Relaxed structures from a DFT study of interstitial Pd in YAl3N4 (Cm)

They can include metastable forms and reference structures, such as a clean host or a free molecule. Learned potentials proposed many of the starting structures, and made any amorphous part.

A periodic cell (Al27N36PdY9, charge -2), relaxed in HSE06:
73
Lattice="0 -9.8123 0 9.1326 0 5.0285 -8.6343 -4.9061 5.0669" pbc="T T T"
N 0.201 -4.959 1.359
N 0.198 -1.615 1.359
N 0.009 -8.195 1.468
N 2.755 -3.284 2.342
Al 1.724 -4.924 2.428
Al 1.722 -1.647 2.425
Al -1.334 -4.931 2.466
Al -1.336 -1.639 2.467
N 2.741 -9.807 2.564
Al -1.463 -8.193 2.554
Al 1.51 -8.195 2.558
N 2.743 -6.574 2.566
Al 4.679 -9.797 2.663
Al 4.681 -6.588 2.663
Al 4.654 -3.286 2.655
Al -5.466 -8.176 3.359
N -4.424 -3.273 3.413
N -1.306 -3.286 3.419
N -1.425 -9.855 3.525
N -1.423 -6.527 3.521
N 4.973 -4.93 3.538
N 4.974 -1.642 3.537
N 4.991 -8.192 3.603
N -4.679 -9.836 3.661
N -4.671 -6.518 3.666
Al -5.51 -11.597 3.825
Al -5.511 -4.763 3.827
N 1.001 -11.45 4.189
N 1.004 -4.928 4.192
N 0.921 -8.19 4.299
Al 6.549 -4.945 4.475
Al 6.55 -1.618 4.475
Al 0.136 -9.85 4.639
Al 6.547 -8.188 4.558
Al 0.138 -6.529 4.636
Al 0.211 -3.283 4.573
Y 3.149 -8.188 4.778
Y 3.175 -4.976 4.8
Y 3.168 -1.594 4.791
Y -2.852 -13.097 5.019
Y -8.313 -11.531 5.075
Y -2.977 -9.847 5.103
Y -8.406 -8.194 5.074
Y -2.968 -6.539 5.104
Y -8.311 -4.855 5.075
Pd -5.648 -13.085 5.845
N 3.359 -3.282 6.091
N 3.356 -9.782 6.224
N 3.361 -6.604 6.236
N -2.636 -11.484 6.416
N -2.66 -8.195 6.403
N -2.638 -4.9 6.416
N 6.153 -4.937 6.365
N 6.153 -1.624 6.366
N 6.053 -8.187 6.49
N -0.063 -3.282 6.497
N -0.079 -9.834 6.559
N -0.082 -6.542 6.557
Al 5.18 -3.279 6.707
Al 5.138 -9.877 6.876
Al 5.144 -6.494 6.881
Al -0.917 -11.481 7.179
Al 1.733 -9.848 7.226
Al -0.94 -8.189 7.164
Al 1.729 -6.528 7.227
Al -0.919 -4.893 7.179
Al 1.766 -3.282 7.157
N 1.915 -11.474 8.117
N 1.915 -4.901 8.114
N 1.875 -8.187 8.199
N -1.18 -11.48 9.079
N -1.217 -8.188 9.062
N -1.179 -4.894 9.078

A periodic cell (Al27N36PdY9, charge -3, net moment 1 μB), relaxed in HSE06:
73
Lattice="0 -9.8123 0 9.1326 0 5.0285 -8.6343 -4.9061 5.0669" pbc="T T T"
N 0.235 -4.942 1.37
N 0.233 -1.612 1.37
N 0.049 -8.182 1.469
Al 1.758 -4.903 2.438
Al 1.758 -1.646 2.437
Al -1.434 -8.182 2.548
Al -1.308 -4.926 2.471
N 2.813 -3.273 2.544
Al -1.309 -1.624 2.472
N 2.788 -9.805 2.56
Al 1.554 -8.181 2.557
N 2.789 -6.555 2.562
Al 4.732 -9.788 2.668
Al 4.734 -6.576 2.667
Al 4.729 -3.275 2.675
N -4.373 -3.268 3.42
N -1.274 -3.275 3.425
N -1.389 -9.837 3.533
N -1.388 -6.523 3.531
N 5.048 -4.927 3.536
N 5.047 -1.624 3.538
N -4.638 -9.861 3.649
N 5.045 -8.182 3.595
N -4.637 -6.487 3.651
Al -5.462 -11.595 3.821
Al -5.463 -4.754 3.819
Al -5.497 -8.175 3.863
N 1.02 -11.432 4.193
N 1.021 -4.925 4.193
N 0.962 -8.178 4.294
Al 6.608 -4.939 4.493
Al 6.608 -1.605 4.494
Al 0.175 -9.833 4.649
Al 6.599 -8.179 4.562
Al 0.176 -6.523 4.648
Al 0.247 -3.273 4.574
Y 3.193 -8.177 4.776
Y 3.213 -4.924 4.756
Y 3.208 -1.619 4.755
Y -2.807 -13.089 5.027
Y -8.25 -11.513 5.081
Y -2.946 -9.832 5.106
Y -8.327 -8.184 5.07
Y -2.943 -6.531 5.106
Y -8.248 -4.85 5.082
Pd -5.605 -13.082 5.844
N 3.406 -3.271 6.105
N 3.391 -9.81 6.157
N 3.391 -6.546 6.159
N -2.581 -11.47 6.416
N -2.596 -8.182 6.41
N -2.584 -4.894 6.417
N 6.189 -4.94 6.375
N 6.189 -1.604 6.375
N 6.093 -8.179 6.473
N -0.015 -3.272 6.501
N -0.02 -9.823 6.566
N -0.021 -6.534 6.564
Al 5.226 -3.271 6.712
Al 5.125 -9.833 6.881
Al 5.126 -6.523 6.882
Al -0.858 -11.463 7.182
Al 1.828 -9.822 7.214
Al -0.872 -8.178 7.174
Al 1.826 -6.534 7.213
Al -0.859 -4.893 7.182
Al 1.816 -3.273 7.161
N 1.963 -11.461 8.115
N 1.961 -4.895 8.114
N 1.941 -8.177 8.157
N -1.119 -11.473 9.083
N -1.161 -8.178 9.07
N -1.118 -4.882 9.083

A periodic cell (Al27N36PdY9, charge -4), relaxed in HSE06:
73
Lattice="0 -9.8123 0 9.1326 0 5.0285 -8.6343 -4.9061 5.0669" pbc="T T T"
N 0.228 -4.943 1.383
N 0.23 -1.607 1.383
N 0.032 -8.179 1.465
Al 1.76 -4.891 2.441
Al 1.76 -1.651 2.446
Al 1.548 -8.176 2.544
Al -1.319 -4.932 2.479
Al -1.318 -1.615 2.479
N 2.79 -9.806 2.561
Al -1.452 -8.18 2.554
N 2.791 -6.55 2.562
Al 4.739 -9.791 2.67
Al 4.739 -6.571 2.667
N 2.811 -3.27 2.706
Al 4.733 -3.273 2.678
N -4.358 -3.273 3.422
N -1.277 -3.273 3.423
N -1.421 -6.527 3.549
N 5.059 -4.929 3.54
N 5.058 -1.62 3.544
N -4.636 -9.907 3.585
N -1.42 -9.831 3.55
N 5.054 -8.18 3.585
N -4.641 -6.454 3.591
Al -5.454 -11.599 3.788
Al -5.455 -4.758 3.786
Al -5.491 -8.185 4.027
N 0.998 -11.417 4.197
N 0.999 -4.936 4.194
N 0.945 -8.177 4.277
Al 6.625 -4.934 4.491
Al 6.625 -1.612 4.491
Al 6.609 -8.178 4.556
Al 0.246 -3.272 4.565
Al 0.152 -9.825 4.658
Al 0.152 -6.528 4.657
Y 3.204 -4.904 4.74
Y 3.2 -1.64 4.743
Y 3.184 -8.177 4.753
Y -2.797 -13.089 5.028
Y -8.232 -11.505 5.081
Y -3.021 -9.807 5.112
Y -8.288 -8.181 5.081
Y -3.019 -6.556 5.112
Y -8.234 -4.854 5.083
Pd -5.608 -13.087 5.825
N 3.387 -9.81 6.118
N 3.384 -6.544 6.119
N 3.412 -3.274 6.121
N -2.584 -11.457 6.408
N -2.56 -8.18 6.436
N -2.586 -4.907 6.41
N 6.197 -4.94 6.364
N 6.198 -1.609 6.363
N 6.094 -8.179 6.453
N -0.024 -3.272 6.494
N 0.001 -9.82 6.574
N 0 -6.536 6.572
Al 5.236 -3.274 6.711
Al 5.113 -9.833 6.857
Al 5.111 -6.527 6.861
Al -0.854 -11.451 7.175
Al 1.859 -9.807 7.216
Al -0.848 -8.178 7.182
Al 1.858 -6.551 7.216
Al -0.855 -4.905 7.174
Al 1.809 -3.274 7.159
N 1.96 -11.464 8.104
N 1.957 -4.894 8.106
N 1.968 -8.178 8.157
N -1.106 -11.473 9.078
N -1.138 -8.178 9.075
N -1.107 -4.882 9.078

A periodic cell (Al27N36PdY9, charge +4), relaxed in DD-RSH-CAM with forces of up to 0.16 eV/Å left:
73
Lattice="0 -9.8123 0 9.1326 0 5.0285 -8.6343 -4.9061 5.0669" pbc="T T T"
Y 0.13 -3.282 0.074
N -0.192 -8.188 1.208
N 0.222 -5.03 1.295
N 0.22 -1.534 1.299
Al 1.465 -8.188 2.005
Al 1.888 -4.948 2.081
Al 1.888 -1.609 2.081
Al -1.268 -4.988 2.403
Al -1.27 -1.578 2.404
Al -1.453 -8.189 2.522
N -1.033 -3.284 3.207
N -1.307 -9.857 3.499
N 4.771 -8.188 3.468
N -1.304 -6.522 3.496
N 4.817 -4.845 3.539
N 4.818 -1.716 3.538
N -4.711 -9.831 3.932
N 1.136 -8.188 3.865
N -4.708 -6.538 3.932
N 7.062 -6.541 3.892
N 1.34 -4.96 3.916
N 1.339 -1.601 3.916
N 7.064 -0.022 3.892
N -4.651 -13.089 4.219
Al 0.525 -3.282 4.28
Al -5.646 -11.43 4.357
Al 0.333 -9.828 4.448
Al -5.564 -8.185 4.408
Al 0.334 -6.547 4.447
Al -5.644 -4.94 4.359
Al 6.381 -4.772 4.61
Al 6.382 -1.788 4.609
Al 6.404 -8.189 4.72
Y -2.389 -3.281 4.835
Y 3.099 -8.188 4.905
Y -2.83 -9.843 5.091
Y -2.825 -6.532 5.089
Y 3.235 -4.9 5.059
Y 3.235 -1.663 5.058
N -6.092 -14.53 6.299
N -6.095 -11.652 6.299
N 3.33 -9.782 6.297
N 3.33 -6.595 6.297
Pd -4.498 -13.087 6.411
N -2.617 -11.592 6.355
N -2.571 -8.188 6.407
N -2.602 -4.789 6.353
N 0.106 -3.28 6.367
N 0.065 -9.827 6.471
N -5.804 -8.186 6.534
N 0.069 -6.55 6.471
N 6.06 -4.918 6.536
N 3.449 -3.282 6.468
N 6.061 -1.645 6.538
N 5.956 -8.187 6.569
Al -0.757 -11.479 7.011
Al -0.755 -4.899 7.008
Al 4.993 -9.808 7.12
Al -0.863 -8.187 7.141
Al 4.992 -6.566 7.12
Al 5.161 -3.281 7.065
Al 1.854 -9.796 7.421
Al 1.855 -6.58 7.421
Al 1.87 -3.281 7.411
Al -4.017 -8.186 7.538
Al -3.246 -11.379 8.03
Al -3.243 -4.996 8.024
N 1.916 -11.462 8.348
N 1.917 -4.912 8.348
N 1.952 -8.188 8.435
N -1.292 -8.187 9.075
Y 0.448 -11.451 9.972
Y 0.449 -4.926 9.973

A periodic cell (Al27N36PdY9, charge +3, net moment 1 μB), relaxed in DD-RSH-CAM with forces of up to 0.19 eV/Å left:
73
Lattice="0 -9.8123 0 9.1326 0 5.0285 -8.6343 -4.9061 5.0669" pbc="T T T"
N -0.237 -8.18 1.216
N 0.156 -4.987 1.295
N 0.17 -1.556 1.304
Al 1.427 -8.174 2.006
Al 1.838 -4.949 2.063
Al 1.848 -1.603 2.071
Al -1.306 -4.962 2.422
Al -1.306 -1.591 2.425
Al -1.473 -8.185 2.544
N -1.078 -3.277 3.279
N -1.312 -9.852 3.51
N -1.31 -6.516 3.507
N 4.846 -4.865 3.522
N 4.85 -1.702 3.515
N 4.887 -8.197 3.599
N -4.708 -9.838 3.94
N 1.143 -8.184 3.862
N -4.708 -6.529 3.939
N 1.318 -4.959 3.909
N 1.323 -1.6 3.912
N 7.128 -0.042 3.924
N -4.629 -3.276 4.006
Al -5.634 -11.457 4.325
Al -5.626 -4.909 4.32
Al 0.489 -3.28 4.319
Al 0.332 -9.826 4.446
Al -5.552 -8.185 4.414
Al 0.333 -6.547 4.447
Al 6.396 -4.779 4.622
Al 6.396 -1.785 4.619
Al 6.454 -8.195 4.774
Y 3.125 -8.191 4.897
Y -2.503 -3.301 4.854
Y 3.237 -4.92 5.01
Y 3.245 -1.643 5.008
Y -2.832 -9.858 5.107
Y -8.515 -8.179 5.117
Y -2.826 -6.54 5.105
N -6.161 -14.53 6.271
N -6.188 -11.617 6.261
N 3.337 -9.782 6.29
N 3.341 -6.596 6.286
N -2.579 -11.596 6.375
N -2.56 -8.201 6.403
N -2.528 -4.822 6.37
N 0.134 -3.284 6.376
N 3.406 -3.281 6.357
Pd -4.613 -13.075 6.485
N 0.08 -9.828 6.465
N -5.815 -8.181 6.533
N 0.096 -6.565 6.467
N 6.039 -4.912 6.539
N 6.04 -1.647 6.537
N 5.958 -8.187 6.615
Al -0.735 -11.488 7.019
Al -0.718 -4.908 7.012
Al 4.993 -9.81 7.125
Al -0.853 -8.194 7.136
Al 4.995 -6.559 7.124
Al 5.082 -3.279 7.098
Al 1.865 -9.798 7.407
Al 1.873 -6.582 7.407
Al 1.875 -3.279 7.369
Al -4 -8.191 7.541
Al -3.171 -4.969 8.043
Al -3.184 -11.414 8.059
N 1.924 -11.465 8.318
N 1.928 -4.909 8.318
N 1.97 -8.19 8.43
N -1.513 -11.435 8.987
N -1.296 -8.189 9.066
Y 0.499 -11.448 9.988
Y 0.501 -4.912 9.989

A periodic cell (Al27N36PdY9, charge +2, net moment 2 μB), relaxed in DD-RSH-CAM:
73
Lattice="0 -9.8123 0 9.1326 0 5.0285 -8.6343 -4.9061 5.0669" pbc="T T T"
Y -0.081 -6.571 0.055
Y -0.079 -3.241 0.055
N 0.363 -8.222 1.335
N 0.185 -4.906 1.348
N 0.367 -1.593 1.336
Pd -2.044 -9.806 1.584
Al 2.116 -8.173 1.951
Al 2.118 -1.636 1.953
Al 1.895 -4.904 2.079
Al -1.245 -4.904 2.503
Al -0.369 -8.126 2.968
Al -0.368 -1.682 2.968
N 4.642 -8.168 3.264
N 4.642 -1.638 3.262
N 4.736 -4.904 3.372
N -1.037 -6.501 3.534
N -1.035 -3.308 3.533
N -0.982 -9.811 3.558
N -4.747 -9.807 3.874
N -4.613 -6.57 3.923
N -4.613 -3.231 3.922
N 7.179 -9.808 4.012
N 1.236 -8.145 3.997
N 1.412 -4.903 4.011
N 1.239 -1.66 3.997
Al 6.205 -8.164 4.338
Al 6.205 -1.64 4.336
Al -5.459 -4.902 4.381
Al 6.311 -4.902 4.416
Al -5.566 -11.441 4.46
Al -5.565 -8.175 4.461
Al 0.496 -6.41 4.67
Al 0.497 -3.396 4.67
Al 0.586 -9.809 4.812
Y -2.739 -9.81 4.885
Y 3.256 -8.139 4.989
Y -2.672 -6.541 5
Y -8.503 -4.908 5.004
Y 3.33 -4.903 5.049
Y -2.671 -3.266 4.999
Y 3.259 -1.666 4.991
N 5.549 -11.359 6.221
N 5.55 -8.256 6.223
N -2.552 -11.405 6.283
N 2.947 -9.809 6.259
N -2.552 -8.216 6.282
N 3.289 -6.546 6.365
N -5.689 -4.903 6.408
N -2.494 -4.903 6.352
N 3.288 -3.261 6.365
N -5.754 -11.408 6.478
N -5.752 -8.213 6.479
N 6.025 -4.902 6.515
N 0.035 -9.809 6.641
N 0.105 -6.526 6.587
N 0.105 -3.278 6.586
Al 4.618 -9.807 7.042
Al -0.916 -11.444 7.149
Al -0.917 -8.174 7.149
Al 4.999 -6.559 7.094
Al 4.998 -3.244 7.093
Al -0.852 -4.902 7.164
Al -4.008 -11.406 7.416
Al -4.007 -8.215 7.416
Al -3.999 -4.903 7.395
Al 1.868 -6.556 7.517
Al 1.867 -3.25 7.517
Al 1.73 -9.809 7.597
N 2.056 -4.903 8.447
N 1.918 -11.462 8.557
N 1.919 -8.156 8.557
N -1.483 -11.466 8.995
N -1.482 -8.15 8.994

A periodic cell (Al27N36PdY9, charge +1, net moment 1 μB), relaxed in DD-RSH-CAM with forces of up to 0.18 eV/Å left:
73
Lattice="0 -9.8123 0 9.1326 0 5.0285 -8.6343 -4.9061 5.0669" pbc="T T T"
Y -0.05 -9.802 0.047
Y -0.069 -6.56 0.041
Y -0.074 -3.221 0.064
N 0.409 -8.18 1.326
N 0.198 -4.895 1.333
N 0.466 -1.606 1.351
Pd -2.206 -10.346 2.008
Al 2.134 -8.154 1.96
Al 2.207 -1.625 1.964
Al 1.91 -4.899 2.064
Al -1.221 -4.902 2.501
Al -0.356 -8.141 2.94
Al -0.253 -1.682 2.99
N 4.611 -1.629 3.204
N 4.659 -8.153 3.265
N 4.755 -4.895 3.363
N -1.033 -6.509 3.514
N -0.988 -3.303 3.529
N -0.868 -9.794 3.616
N -4.753 -9.791 3.87
N -4.647 -6.553 3.925
N -4.645 -3.228 3.898
N 1.281 -8.115 3.979
N 1.419 -4.909 3.996
N 1.302 -1.678 4.03
Al 6.189 -1.616 4.294
Al -5.567 -11.425 4.448
Al 6.216 -8.196 4.374
Al -5.518 -4.889 4.412
Al 6.323 -4.895 4.412
Al -5.574 -8.169 4.461
Al 0.504 -6.419 4.648
Al 0.534 -3.396 4.691
Al 0.644 -9.794 4.822
Y -2.711 -9.793 4.868
Y -2.677 -3.242 4.934
Y 3.274 -8.108 4.991
Y -2.687 -6.529 4.968
Y 3.329 -4.917 5.029
Y 3.309 -1.668 5.024
N 5.445 -1.597 6.106
N 2.928 -9.779 6.245
N 5.545 -8.245 6.228
N -2.544 -11.398 6.259
N -2.537 -8.199 6.265
N -2.502 -4.874 6.275
N 3.254 -6.516 6.387
N -5.654 -4.873 6.415
N 3.208 -3.312 6.369
N -5.73 -11.392 6.47
N -5.723 -8.223 6.466
N 6.014 -4.894 6.508
N 0.038 -9.803 6.645
N 0.098 -6.52 6.564
N 0.094 -3.273 6.584
Al 4.609 -9.745 7.025
Al -0.917 -11.444 7.146
Al -0.906 -8.162 7.14
Al 4.98 -6.559 7.091
Al -0.877 -4.891 7.139
Al 4.936 -3.259 7.061
Al -3.987 -11.401 7.407
Al -3.993 -8.216 7.395
Al -3.972 -4.872 7.372
Al 1.834 -6.525 7.543
Al 1.821 -13.082 7.551
Al 1.724 -9.797 7.595
N 1.92 -11.446 8.544
N 1.947 -4.899 8.548
N 1.908 -8.151 8.557
N -1.48 -11.471 8.997
N -1.477 -8.135 8.985
N -1.485 -4.906 8.969

A periodic cell (Al27N36PdY9), relaxed in DD-RSH-CAM with forces of up to 0.15 eV/Å left:
73
Lattice="0 -9.8123 0 9.1326 0 5.0285 -8.6343 -4.9061 5.0669" pbc="T T T"
Y 0.096 -6.562 0.058
N -0.057 -8.29 1.314
N -0.063 -4.842 1.314
N 0.1 -1.662 1.41
Al 1.686 -4.902 2.001
Al 1.599 -8.35 2.094
Al 1.812 -1.688 2.124
Pd 3.633 -7.151 2.153
Al -1.422 -8.224 2.514
Al -1.411 -4.901 2.522
Al -1.383 -1.668 2.508
N 4.722 -1.619 3.446
N -1.312 -9.85 3.525
N 4.916 -8.182 3.512
N -1.253 -6.568 3.457
N -1.304 -3.29 3.539
N 4.976 -4.791 3.568
N -4.712 -13.073 3.935
N -4.687 -9.843 3.917
N 1.179 -8.233 3.949
N 1.239 -4.939 3.888
N -4.643 -6.554 3.954
N 7.199 -6.517 4.03
N 1.248 -1.665 3.991
Al -5.674 -11.441 4.305
Al -5.527 -8.194 4.445
Al 0.329 -9.842 4.503
Al 0.357 -6.565 4.451
Al -5.548 -4.924 4.459
Al 0.356 -3.317 4.473
Al 6.335 -1.622 4.481
Al 6.425 -8.267 4.645
Al 6.464 -4.737 4.707
Y 3.193 -8.182 4.918
Y 3.239 -4.96 4.884
Y 3.199 -1.665 5.043
Y -2.813 -13.004 5.144
Y -2.806 -9.856 5.127
Y -8.561 -8.137 5.054
Y -2.726 -6.531 5.059
N -6.422 -11.338 6.045
N 3.379 -9.788 6.303
N 3.344 -6.562 6.29
N 3.365 -3.363 6.296
N -2.185 -11.414 6.424
N -2.55 -8.174 6.392
N -2.565 -4.884 6.39
N 0.194 -9.739 6.492
N 0.097 -6.542 6.495
N -5.896 -4.979 6.532
N 0.188 -3.364 6.479
N 5.997 -1.653 6.504
N -5.843 -8.215 6.554
N 5.999 -8.198 6.56
N 6.004 -4.898 6.596
Al -0.475 -11.454 7.094
Al 5.04 -9.826 7.115
Al -0.838 -8.164 7.134
Al 5.016 -6.553 7.115
Al -0.852 -4.91 7.126
Al 5.018 -3.293 7.13
Al 1.907 -9.76 7.412
Al 1.89 -6.554 7.436
Al 1.901 -3.367 7.411
Al -4.003 -4.904 7.536
Al -3.982 -8.167 7.553
Al -2.97 -11.327 8.029
N 1.835 -11.469 8.254
N 2.029 -8.174 8.439
N 2.006 -4.947 8.453
N -1.334 -8.091 9.04
N -1.388 -4.928 9.027
Y 0.524 -5.001 10.074

A periodic cell (Al27N36PdY9, charge -1, net moment 1 μB), relaxed in DD-RSH-CAM:
73
Lattice="0 -9.8123 0 9.1326 0 5.0285 -8.6343 -4.9061 5.0669" pbc="T T T"
N 0.247 -4.935 1.377
N 0.245 -1.621 1.377
N 0.094 -8.187 1.462
Al 1.777 -4.909 2.433
N 2.801 -3.276 2.373
Al 1.775 -1.645 2.435
N 2.787 -9.795 2.483
Al 1.61 -8.193 2.531
N 2.788 -6.576 2.463
Al -1.276 -4.92 2.484
Al -1.276 -1.629 2.487
Al -1.38 -8.182 2.551
Al 4.712 -9.795 2.67
Al 4.719 -6.57 2.669
Al 4.687 -3.276 2.671
Al -5.428 -8.165 3.339
N -1.252 -3.276 3.435
N -1.356 -9.838 3.525
N -1.356 -6.522 3.522
N -4.447 -3.259 3.546
N 5.017 -8.182 3.6
N 4.992 -4.922 3.566
N 4.995 -1.631 3.565
Al -5.46 -11.491 3.73
N -4.608 -9.807 3.66
N -4.604 -6.522 3.663
Al -5.463 -4.841 3.739
N 1.065 -11.439 4.203
N 1.071 -4.928 4.202
N 1.002 -8.182 4.279
Al 6.575 -8.18 4.544
Al 6.567 -4.925 4.497
Al 6.568 -1.622 4.498
Al 0.202 -9.832 4.635
Al 0.202 -6.532 4.632
Al 0.273 -3.277 4.577
Y 3.203 -8.184 4.807
Y 3.221 -4.947 4.845
Y 3.216 -1.604 4.836
Y -2.747 -13.088 5.062
Y -8.317 -11.502 5.095
Y -2.901 -9.828 5.106
Y -8.384 -8.184 5.077
Y -2.897 -6.538 5.107
Y -8.312 -4.868 5.093
Pd -5.551 -13.026 5.726
N 3.41 -3.275 6.179
N 3.402 -9.774 6.256
N 3.404 -6.597 6.263
N -2.595 -11.462 6.431
N -2.628 -8.185 6.425
N -2.601 -4.903 6.431
N 6.178 -4.912 6.409
N 6.18 -1.629 6.411
N 6.118 -8.177 6.482
N -0.023 -3.275 6.513
N -0.036 -9.819 6.559
N -0.04 -6.541 6.557
Al 5.223 -3.269 6.798
Al 5.207 -9.849 6.877
Al 5.21 -6.501 6.881
Al -0.883 -11.459 7.189
Al 1.757 -9.822 7.238
Al -0.911 -8.18 7.177
Al 1.754 -6.53 7.237
Al -0.886 -4.9 7.189
Al 1.787 -3.271 7.199
N 1.945 -4.901 8.147
N 1.945 -11.451 8.151
N 1.914 -8.175 8.209
N -1.159 -11.461 9.088
N -1.196 -8.18 9.072
N -1.158 -4.897 9.088

A periodic cell (Al27N36PdY9, charge -3, net moment 1 μB), relaxed in DD-RSH-CAM:
73
Lattice="0 -9.8123 0 9.1326 0 5.0285 -8.6343 -4.9061 5.0669" pbc="T T T"
Y 0.252 -6.578 0.156
N -0.088 -8.312 1.384
N -0.061 -4.853 1.379
N -0.071 -1.799 1.369
Al 1.738 -1.819 2.046
Pd 3.57 -7.243 2.096
Al 1.738 -4.768 2.103
Al 1.583 -8.674 2.221
Al -1.479 -8.224 2.588
Al -1.434 -4.905 2.584
Al -1.426 -1.691 2.595
N 2.897 -3.28 2.678
Al 4.794 -3.248 2.721
N -1.407 -6.578 3.541
N -1.468 -9.844 3.6
N 5.072 -8.091 3.609
N -1.419 -3.314 3.62
N 5.035 -1.619 3.615
N -4.7 -9.811 3.723
N 5.124 -4.846 3.652
N -4.692 -6.473 3.765
N -4.786 -3.251 3.865
N 0.996 -11.429 3.956
N 1.027 -8.262 4.018
N 1.071 -4.997 3.957
Al -5.66 -11.358 4.209
Al -5.619 -8.137 4.177
Al -5.688 -4.941 4.31
Al 0.242 -6.595 4.479
Al 0.269 -3.31 4.481
Al 0.179 -9.852 4.559
Y 3.195 -4.859 4.706
Al 6.597 -4.775 4.741
Y 3.111 -1.664 4.686
Al 6.518 -1.717 4.686
Y 3.164 -8.197 4.789
Al 6.578 -8.15 4.754
Y -8.405 -8.239 4.995
Y -2.924 -6.522 5.131
Y -8.51 -5.044 5.093
Y -2.94 -13.044 5.214
Y -3.008 -9.843 5.196
N -6.24 -11.048 5.984
N 3.374 -9.849 6.124
N 3.359 -6.503 6.12
N -6.351 -5.133 6.104
N 3.369 -3.264 6.161
N -2.215 -11.428 6.426
N -2.553 -8.172 6.436
N -2.392 -4.888 6.414
N 0.136 -9.774 6.499
N 0.091 -6.561 6.46
N 0.208 -3.302 6.456
N 6.01 -8.169 6.554
N 6.041 -4.872 6.578
N 6.042 -1.664 6.56
Al 5.018 -9.843 6.988
Al 5 -6.491 7.004
Al -0.498 -11.452 7.121
Al -0.809 -8.171 7.142
Al -0.648 -4.906 7.068
Al 4.989 -3.266 7.067
Al 1.886 -6.531 7.247
Al 1.911 -9.788 7.26
Al 1.934 -3.289 7.313
Al -3.149 -14.694 8.048
Al -2.935 -11.344 8.071
N 1.959 -8.156 8.14
N 1.844 -11.433 8.238
N 1.883 -4.918 8.256
N -1.392 -14.704 9.029
N -1.226 -8.133 9.049
N -1.283 -11.415 9.097

A periodic cell (Al27N36PdY9, charge -4), relaxed in DD-RSH-CAM with forces of up to 0.18 eV/Å left:
73
Lattice="0 -9.8123 0 9.1326 0 5.0285 -8.6343 -4.9061 5.0669" pbc="T T T"
Y 0.281 -6.64 0.192
N -0.048 -4.887 1.378
N -0.018 -1.836 1.393
N 0.055 -8.372 1.466
Al 1.794 -1.871 2.013
Pd 3.54 -7.193 2.076
Al 1.744 -4.773 2.112
Al 1.747 -8.833 2.305
Al -1.415 -8.249 2.585
Al -1.424 -4.917 2.576
Al -1.403 -1.702 2.586
N 2.908 -3.298 2.684
Al 4.806 -3.233 2.732
Al 4.803 -9.716 2.796
N -1.393 -6.588 3.531
N -1.467 -9.862 3.614
N 5.075 -8.053 3.65
N -1.413 -3.335 3.616
N 5.014 -1.591 3.589
N -4.689 -9.796 3.692
N -4.642 -6.484 3.731
N 5.138 -4.832 3.661
N -4.752 -3.232 3.848
N 0.981 -11.453 3.996
N 1.08 -5.007 3.974
N 1.031 -8.273 4.083
Al -5.649 -11.341 4.173
Al -5.604 -8.119 4.153
Al -5.64 -4.953 4.256
Al 0.243 -6.602 4.498
Al 0.26 -3.33 4.509
Al 0.178 -9.864 4.588
Al 6.524 -1.62 4.603
Al 6.593 -8.221 4.693
Y 3.207 -4.849 4.706
Al 6.618 -4.76 4.734
Y 3.095 -1.634 4.688
Y 3.155 -8.187 4.809
Y -8.399 -8.262 4.992
Y -2.912 -6.523 5.133
Y -8.421 -5.069 5.12
Y -2.934 -13.018 5.207
Y -3.034 -9.83 5.199
N -6.208 -10.963 5.929
N -6.261 -5.231 6.032
N 3.381 -9.841 6.138
N 3.361 -6.477 6.132
N 3.355 -3.253 6.159
N -2.236 -11.403 6.437
N -2.553 -8.172 6.437
N 0.125 -9.776 6.526
N 6.069 -8.179 6.528
N 0.024 -6.523 6.48
N -2.584 -4.868 6.471
N 0.135 -3.324 6.487
N 6.064 -1.651 6.527
N 6.054 -4.865 6.564
Al 5.047 -9.834 6.969
Al 5.028 -6.499 6.975
Al 4.995 -3.246 7.041
Al -0.521 -11.448 7.159
Al -0.818 -8.16 7.152
Al 1.859 -6.494 7.239
Al -0.834 -4.899 7.173
Al 1.909 -9.78 7.262
Al 1.9 -3.293 7.301
Al -2.931 -11.342 8.095
N 1.958 -8.131 8.127
N 1.841 -11.433 8.238
N 1.927 -4.9 8.249
N -1.251 -11.414 9.095
N -1.219 -8.104 9.05
N -1.257 -4.891 9.077
